Calculated properties

formula & system & functional & remark & magnitude of the difference between its faces' vacuum levels [eV] \\
\hline
freestanding (011)-oriented monoclinic Hf$_{0.5}$Zr$_{0.5}$O$_{2}$ (P21/c) thin film with a thickness of 8 cation layers & alternating Hf/Zr layers, coverage of 1 HF per 38 Å² surface cell on each side & r2SCAN on r2SCAN+rVV10 geometries & not checked against measurements; sensitive to the arrangement of H & 0.06 \\